Simulation summary

We ran HSE06 ΔSCF on r2SCAN geometries on an In atom (with a share of the trapped electrons; neighbours O at 2.10, 2.13, 2.17 and 2.28 Å; nearest metal In at 2.83 Å; 4.34 Å from the defect) at interstitial H (charge -1; as a hydroxyl; nearest metals In at 2.4 Å, In at 2.7 Å, In at 2.7 Å, In at 2.7 Å and In at 2.8 Å) in amorphous In-Zn oxide (In:Zn = 5:1) (remark: not checked against measurements; a learned potential made the glass; it may ionize in a larger cell; metals trap two of the electrons, and in HSE06 such forms are almost never as stable as charge +1; without the cell's charged background, about 0.2 eV higher per unit of positive charge) and found that its core-level In 3d binding-energy shift (relative to its element's mean in the defect-free film) is -0.80 eV.
We ran r2SCAN on O-site N neighboring In-site W (NO–WIn) in InGaZnO4 [P2/m] (Ga and Zn ordered in rows, charge +2, on the In site with 6 O at 2.17 to 2.23 Å and the O site with 1 Ga at 1.94 Å and 3 In at 2.21 to 2.23 Å) (remark: such values missed their lab check) and found that its initial-state O 1s binding-energy shift from the perfect crystal (mean over 2 atoms 3.6 Å from the defect's centre) is 0.53 eV.
We ran RPBE + harmonic transition-state theory on rescaled r2SCAN geometries and vibrations on interstitial I (I_{i}) diffusion in Rh [Fm-3m] (on the way I takes a site of Rh and pushes that atom out, under 1 bar of I2, as if the solution stayed dilute and no compound formed) (remark: not checked against measurements; the small cell strains the interstitial, raising its energy; the small cell strains the saddle, raising its energy; one saddle of the network is mostly a move of host atoms, with an assumed prefactor; the barrier differs much at the rougher settings that chose the path) and found that its log10 of the permeability in atoms/(m s) (100 °C) is -100.4, its log10 of the permeability in atoms/(m s) (400 °C) is -47.6 and its log10 of the permeability in atoms/(m s) (800 °C) is -23.1.
We ran ωB97M-V//r2SCAN+rVV10 on the ligand transfer F* + AlCl3 → Cl* + AlFCl2, which hands Cl to a top Al atom (originally bonded to 5 F) on α-AlF3(01-12), five-coordinated site (1.92 nm² cell) (remark: not checked against measurements; the ligand ends on another atom) and found that its reaction energy (from the separated reactants to the separated products) is 0.08 eV.
We ran r2SCAN on β-Ga2O3 (C2/m) with H on 2.78% of the O sites (1.6×10²¹ cm⁻³) (periodic array of neutral dopants, site beside 3 Ga (1 of them tetrahedral), at the undoped r2SCAN lattice, site symmetry m, no spin-orbit coupling) (remark: not checked against measurements; another form is close in energy, and other methods may prefer it) and found that its Fermi level above the conduction band edge (undoped host with as many electrons in rigid bands) is 1.358 eV and its density of states at the Fermi level (undoped host with as many electrons in rigid bands) is 2.3e+21 per eV per cm³.
We ran r2SCAN with spin–orbit coupling on orthorhombic MoB (remark: not checked against measurements) and found that its Fermi surface area summed over both spins is 41.8 Å⁻², its mean Fermi velocity is 6.96 ×10⁵ m/s and its density of states at the Fermi level is 0.428 states/(eV atom).
We ran r2SCAN with HSE06 band edges + a polaron self-interaction correction on Sn-site Ca (CaSn) in rutile SnO2 [P42/mnm] and found that its zero phonon line (electron capture at charge -1) is 1.35 eV, its relaxation energy (electron capture at charge -1) is 1.05 eV, its mean phonon energy (electron capture at charge -1) is 52 meV, its lower bound on the Huang Rhys factor (electron capture at charge -1) is 20.3 and its classical barrier to nonradiative capture (electron capture at charge -1) is 0.02 eV.
We ran harmonic transition-state theory on optB88-vdW//rev-vdW-DF2 on the reaction CH3CH2CH2CH3* → CH3CH2CH2CH2* + H* on Ni(111) (remark: the same calculation in rev-vdW-DF2 missed its lab check on barriers) and found that its log10 of the forward rate constant in s⁻¹ (200 °C) is 4.2, its log10 of the forward rate constant in s⁻¹ (300 °C) is 5.5, its log10 of the forward rate constant in s⁻¹ (400 °C) is 6.5, its log10 of the backward rate constant in s⁻¹ (300 °C, per site at unit coverages) is 8.3 and its log10 of the reaction probability per collision from the gas (300 °C) is -5.1.
We ran ωB97X-D3(BJ) on the gas-phase protolysis Al(CH3CH(CH3)O)(CH3)2 + HCOOH → Al(CH3CH(CH3)O)(HCOO)(CH3) + CH4 and found that its Al-O distance (new bond in the first product) is 1.93 Å, its Al-O Mayer bond order (new bond in the first product) is 1.20, its Hirshfeld charge on the Al in the first product is 0.59 e, its H-C distance (new bond in the second product) is 1.10 Å and its H-C Mayer bond order (new bond in the second product) is 1.00.
When P substituting for Ru at the metastable form of the coincidence interface of RuAl(110) with O-terminated α-quartz SiO2(0001) (one solute atom per 1.26 nm², matched at 10:6 surface cells, rotated by 0°, SiO2 strained by 1.1% and -1%) is calculated with r2SCAN (remark: this method missed its lab check; an idealized interface, with no sites tried inside the SiO2; the partner has distorted; the clean interface may be only metastable; the host has moments that may be an artifact; the interface was relaxed in a higher electronic state; the conductor would break within itself first; the fracture surfaces are metastable; the bare oxygen-rich face may have a lower form), the Rice-Wang change in the work of separation per solute atom (negative if embrittling) (solute on the RuAl fracture surface) is -0.08 eV and the change in the work of separation per area (solute on the RuAl fracture surface) is -0.01 J/m².
When the gas-phase reaction SiCl3(NEt2) → SiHCl3 + EtN=CHMe is calculated with transition-state theory on r2SCAN-D4//PBE0-D3(BJ) (remark: not checked against measurements), the log10 of the high-pressure rate constant in s⁻¹ (200 °C) is -16.5, the log10 of the high-pressure rate constant in s⁻¹ (300 °C) is -11.3 and the log10 of the high-pressure rate constant in s⁻¹ (400 °C) is -7.6.
When an O atom (bonded to 4 In at 2.12 to 2.25 Å) in amorphous In-Ga-Zn oxide (In:Ga:Zn = 3:1:1) (defect-free, quenched sample 3) is calculated with r2SCAN with semicore states (remark: such values missed their lab check; a learned potential made the glass), the quadrupole coupling C_Q of ¹⁷O is -1.91 MHz.
We ran harmonic transition-state theory on rev-vdW-DF2 on *CHCHCHCHCH → *CHCHCHCHC + *H over Ru(0001) (remark: this method missed its lab check on barriers) and found that its log10 of the forward rate constant in s⁻¹ (200 °C) is 12.3, its log10 of the forward rate constant in s⁻¹ (300 °C) is 12.5, its log10 of the forward rate constant in s⁻¹ (400 °C) is 12.6 and its log10 of the backward rate constant in s⁻¹ (300 °C, per site at unit coverages) is 7.7.
We ran scalar-relativistic r2SCAN on a neutral Rb atom interacting with a neutral Rh atom in vacuum (lowest electronic state found, the interaction energy over the bare nuclei's repulsion) (remark: not checked against measurements) and found that its screening function (0.7 Å apart) is 0.0238, its screening function (0.8 Å apart) is 0.0168, its screening function (0.9 Å apart) is 0.0115, its screening function (1 Å apart) is 0.00781, its screening function (1.1 Å apart) is 0.00530 and its screening function (1.2 Å apart) is 0.00360.
We ran rev-vdW-DF2 on the reaction C2H6* → 2 CH3* on Si-terminated tetragonal WSi2(112) and found that its C-C distance in the transition state (breaking bond) is 2.22 Å, its magnitude of the transition state's imaginary frequency (rigid slab) is 754 cm-1, its net Bader charge on the adsorbate in the transition state is -0.21 e and its zero-point correction to the forward barrier is -0.13 eV.
We ran HSE06 ΔSCF on r2SCAN+rVV10 geometries on a surface O atom (bonded to H and 2 Hf; 0.3 Å below the adsorbate-free surface's top heavy atom) beside intact adsorbed NMe3 on monoclinic HfO2(-111) hydroxylated to 2.3 bridged and 2.3 terminal OH groups/nm² (coverage 0.76 per nm²) (remark: its lab check passed, but had no case like this) and found that its core-level O 1s binding energy (from the vacuum level of the adsorbate-free surface, calibrated to one measured line) is 536.36 eV and its core-level O 1s binding-energy shift (relative to the substrate's own line) is 1.16 eV.
When an O atom (bonded to 1 In, 1 Ga and 1 Zn; to 1 In and 2 Zn without the defect; 2.78 Å from the defect) at an O vacancy holding one H (charge +1; as H on metal; the missing O was bonded to 1 In, 2 Ga and 1 Zn; nearest metals Ga at 1.8 Å, Zn at 1.9 Å, In at 2.6 Å, Ga at 2.9 Å and Ga at 3.3 Å) in amorphous In-Ga-Zn-O (In:Ga:Zn = 1:3:6) is calculated with r2SCAN (remark: not checked against measurements; a learned potential made the glass; includes a lasting rearrangement of the glass; without the cell's charged background, about 0.2 eV higher per unit of positive charge; with the core hole its sign may differ), the initial-state O 1s binding-energy shift (relative to its element's mean in the defect-free film) is -0.12 eV and the initial-state O 1s binding-energy shift (relative to the same atom without the defect) is 0.49 eV.
When the removal of one surface atom as WO(g) on bare W(110) following oxygen adsorption, 21.2 × 10¹⁴ cm⁻² O added (0.85 nm² cell) is calculated with RPBE//r2SCAN+rVV10 (remark: not checked against measurements; a rebuilt layer, which a real surface needn't reach; an upper bound; this coverage is unstable against its neighbours, or a lower structure was missed), the removal energy (at the easiest site found, with any ligands taken from the surface) is 6.38 eV.
When NbRh [Pmma] is calculated with LAK (remark: not checked against measurements; the lattice has imaginary phonons at 295 K in one or more functionals), the ballistic conductance per area (across the (111) plane) is 1.02 ×10¹⁵ S/m² and the ballistic conductance per area (mean over all planes) is 0.911 ×10¹⁵ S/m².
We ran HSE06 on O on C's site in 3C-SiC [F-43m] (3C polytype, charge +1, spin 1/2, about Td symmetry, nucleus: Si with 3 C at 1.84 Å and 1 O at 2.02 Å, with the most spin, mean of 4 alike) (remark: the cell is far too small for this state) and found that its net spin on the atom (in its Voronoi cell) is 0.039 electrons, its net s spin on the atom (in its PAW sphere) is 0.001 electrons, its net p spin on the atom (in its PAW sphere) is 0.016 electrons and its net d spin on the atom (in its PAW sphere) is 0.001 electrons.
When the gas-phase electron-impact dissociative ionization ZrF2Cl2 + e⁻ → Cl⁺ + ZrF2Cl + 2e⁻ is calculated with PBE0-D3(BJ)//ωB97X-D3(BJ) (remark: not checked against measurements), the thermochemical threshold energy at 0 K is 17.94 eV.
We ran r2SCAN on boron-doped wurtzite GaN (16.7% of cation sites) ((0001) film at -3% biaxial strain, one quasi-random Ga40B8N48 cell, uniform polarization reversal through the layered hexagonal structure) (remark: not checked against measurements) and found that its switching barrier is 429.6 meV per formula unit and its energy of the reversed state relative to the start, with the dopants left in place is 5.2 meV per formula unit.
We ran LAK on r2SCAN geometries on an O atom (bonded to 1 In and 2 Ga; 2.43 Å from the defect) at interstitial H (charge -1; as a hydroxyl; nearest metals Ga at 2.3 Å, Ga at 2.5 Å, In at 2.7 Å, Ga at 2.9 Å and In at 3.1 Å) in non-crystalline In-Ga oxide of metal composition In:Ga = 1:2 (remark: such values missed their lab check; a learned potential made the glass; metals trap two of the electrons, and in HSE06 such forms are almost never as stable as charge +1) and found that its quadrupole coupling C_Q of ¹⁷O is 4.42 MHz.
When the attack of HF(aq) that breaks the Si–N bond of Si(NH2)3-NHSi(NH2)3 (a cluster representing silicon nitride) (3 further explicit waters, etchant at 1 mol/L, associative path) is calculated with ωB97M-V/C-PCM//B3LYP-D4 (remark: this method missed its lab check; probably overstates the barrier, as another protonated group would leave first; ωB97M-V's Si-N barriers are far below those from measured etch rates), the Gibbs energy barrier at 25 °C (largest rise from the reactants or any minimum reached first) is 59.4 kJ/mol and the log10 of the Eyring rate per bond in s⁻¹ (25 °C, 1 mol/L of etchant) is 2.4.
We ran r2SCAN with spin–orbit coupling on orthorhombic BaNi2P4 (r2SCAN structure, axes a < b < c) and found that its ballistic conductance per area (across the (001) plane) is 0.261 ×10¹⁵ S/m², its ballistic conductance per area (across the (100) plane) is 0.271 ×10¹⁵ S/m², its ballistic conductance per area (across the (010) plane) is 0.375 ×10¹⁵ S/m², its ballistic conductance per area (across the (110) plane) is 0.330 ×10¹⁵ S/m², its ballistic conductance per area (across the (101) plane) is 0.297 ×10¹⁵ S/m² and its ballistic conductance per area (across the (011) plane) is 0.368 ×10¹⁵ S/m².
We ran r2SCAN on an O atom (bonded to 3 Ga; 3.66 Å from the defect) at interstitial H (charge -1; as H on metal; nearest metals Ga at 1.5 Å, Ga at 2.7 Å, Ga at 2.9 Å, Ga at 3.1 Å and Ga at 3.4 Å) in Ga2O3 (amorphous) (remark: not checked against measurements; a learned potential made the glass; usually not the lowest form at this charge; without the cell's charged background, about 0.2 eV higher per unit of positive charge; with the core hole its sign may differ) and found that its initial-state O 1s binding-energy shift (relative to its element's mean in the defect-free film) is -0.13 eV and its initial-state O 1s binding-energy shift (relative to the same atom without the defect) is 0.03 eV.
When the reaction GeH2(g) + H* → GeH3* (insertion in a surface bond) at a surface Si atom that is rebonded to a step on hydrogen-terminated Si(001)-2×1 surface with SB steps in the rebonded configuration (4.73 nm² cell) is calculated with transition-state theory on r2SCAN+rVV10 (remark: not checked against measurements), the log10 of the rate constant of crossing the barrier in s⁻¹ (from the adsorbed state, 400 °C) is 11.3, the log10 of the rate constant of crossing the barrier in s⁻¹ (from the adsorbed state, 600 °C) is 11.6, the log10 of the rate constant of crossing the barrier in s⁻¹ (from the adsorbed state, 800 °C) is 11.8 and the log10 of the rate constant of crossing the barrier in s⁻¹ (from the adsorbed state, 1000 °C) is 12.0.
We ran rev-vdW-DF2 on Mg in place of one Ti atom 4.0 Å below the Al-terminated Al3Ti(110) surface and found that its height of Mg above the clean surface's top atoms is -3.85 Å, its displacement of Mg from the lattice site is 0.18 Å, its distance from Mg to the nearest Al is 2.76 Å, its Bader charge of Mg is 1.46 e and its largest displacement of a host atom is 0.29 Å.
When an O atom (bonded to 4 In; 2.75 Å from the defect) at interstitial H (charge +1; as a hydroxyl; nearest metals In at 2.5 Å, In at 2.5 Å, In at 2.7 Å, In at 2.8 Å and In at 2.9 Å) in amorphous In2O3 is calculated with r2SCAN (remark: not checked against measurements; a learned potential made the glass; without the cell's charged background, about 0.2 eV higher per unit of positive charge; with the core hole its sign may differ), the initial-state O 1s binding-energy shift (relative to its element's mean in the defect-free film) is 0.14 eV and the initial-state O 1s binding-energy shift (relative to the same atom without the defect) is 0.02 eV.
We ran optB86b-vdW on r2SCAN geometries on Si-site Fe (FeSi) in NiSi [Pnma] (rich limits set by the pure elements or spontaneous vacancies, ignoring other compounds) (remark: not checked against measurements) and found that its solution energy (Ni-rich, Fe from bulk Fe) is 0.76 eV and its solution energy (Si-rich, Fe from bulk Fe) is 1.74 eV.
We ran PBEsol (partly with r2SCAN force constants) + T-matrix and Boltzmann transport on O-site Cl (ClO) in sapphire (Al2O3) (charge +1, no free-carrier scattering, 1e20 defects/cm³, averaged over directions) (remark: the same calculation in r2SCAN missed its lab check on dopants that give free carriers; the defect's scattering is probably a little low) and found that its lattice thermal conductivity at 300 K (with only the defect's force-constant change) is 32.5 W/(m K).
When a Si vacancy (VSi) in HfSi [Pnma] is calculated with r2SCAN (remark: this method missed its lab check on diffusion in compounds), the effective formation energy (stoichiometric crystal at 300 °C) is 2.26 eV.